First-principles data

fcc cesium, r2SCAN structure by HSE06 + Boltzmann transport with a constant mean free path (remark: the same calculation in r2SCAN missed its lab check) → apparent carrier density from the size of the mean Hall coefficient at 295 K 0.842 ×10²² cm⁻³, Hall mobility at 295 K per nm of mean free path 2.34 cm²/(V s)
Si dangling bond (backed by three N) with added Cl near the interface of SiO2 on Si3N4, 6.8 Å into the amorphous Si3N4 from interface 1 by HSE06 hybrid DFT (remark: one site in one model) → net spin moment (charge state +1) 1 μB, length of the Cl atom's shortest bond, to Si (charge state +1) 2.108 Å, intrinsic atomic orbital (IAO) charge of the Cl atom (charge state +1) -0.18 e, largest Hirshfeld spin of one atom, on N (charge state +1) 0.58 μB